Compound	Symmetry	System	Functional	Change in volume [%]
SnPtS4	P-3m1	at 0.5 GPa	r2SCAN+D3(BJ)	-1.657